Computed values

- RhAuBi4 in No. 123: r2SCAN meta-GGA mass density 11.74 g/cm3, energy above the convex hull of competing phases 36 meV atom⁻¹, E_coh 3.08 eV/atom, DOS(EF) 0.34 per eV per atom
- RhOCl in No. 59: r²SCAN+D4 mass density 5.26 g/cm3, energy above the convex hull of competing phases 84 meV atom⁻¹
- Sr2PdO3 in No. 71: r2SCAN meta-GGA mass density 6.05 g/cm3, energy above the convex hull of competing phases -39 meV atom⁻¹, E_coh 4.97 eV/atom [measured: density = 6.06 g/cm³ (X-ray density, X-ray powder diffraction)]
- CaThP2 in No. 166: r²SCAN+rVV10 mass density 5.45 g/cm3, energy above the convex hull of competing phases -39 meV atom⁻¹, E_coh 5.54 eV/atom
- Tc5SiB2 in I4/mcm: DFT (PBEsol) mass density 9.59 g/cm3, DOS(EF) 0.99 per eV per atom
- MnPtGe in No. 189: r2SCAN meta-GGA mass density 11.43 g/cm3, energy above the convex hull of competing phases 43 meV atom⁻¹, E_coh 4.73 eV/atom, DOS(EF) 0.37 per eV per atom
- LiIn3 in P63/mmc: r2SCAN meta-GGA mass density 6.28 g/cm3, energy above the convex hull of competing phases 18 meV atom⁻¹, E_coh 2.37 eV/atom, DOS(EF) 0.40 per eV per atom
- ZnGaON in No. 156: r2SCAN meta-GGA mass density 5.92 g/cm3, energy above the convex hull of competing phases 5 meV atom⁻¹, E_coh 4.13 eV/atom
- AcNiSn in No. 62: r2SCAN meta-GGA mass density 9.21 g/cm3, energy above the convex hull of competing phases 65 meV atom⁻¹, E_coh 4.34 eV/atom, DOS(EF) 0.76 per eV per atom
- Li3PrSb2 in No. 164: r2SCAN meta-GGA mass density 4.94 g/cm3, energy above the convex hull of competing phases -22 meV atom⁻¹, DOS(EF) 0.01 per eV per atom
- BaZr(BO3)2 (barium zirconium borate) in No. 148: r2SCAN meta-GGA mass density 4.37 g/cm3, E_coh 6.89 eV/atom
- Ca3InSb3 in No. 8: BEEF-vdW mass density 4.39 g/cm3, DOS(EF) 0.01 per eV per atom
- Ti3Te in Pm-3m: r2SCAN meta-GGA mass density 6.36 g/cm3, energy above the convex hull of competing phases 107 meV atom⁻¹, E_coh 4.41 eV/atom, DOS(EF) 0.87 per eV per atom
- SbOI (antimonyl iodide) in No. 62: r²SCAN+rVV10 mass density 5.45 g/cm3, energy above the convex hull of competing phases 29 meV atom⁻¹, E_coh 3.32 eV/atom
- MgPt2Ga2Ge in P-4m2: r2SCAN meta-GGA mass density 9.70 g/cm3, energy above the convex hull of competing phases 15 meV atom⁻¹, E_coh 4.40 eV/atom, DOS(EF) 0.38 per eV per atom
- PbSb in No. 225: r2SCAN meta-GGA mass density 8.65 g/cm3, energy above the convex hull of competing phases 84 meV atom⁻¹, E_coh 2.65 eV/atom, DOS(EF) 0.59 per eV per atom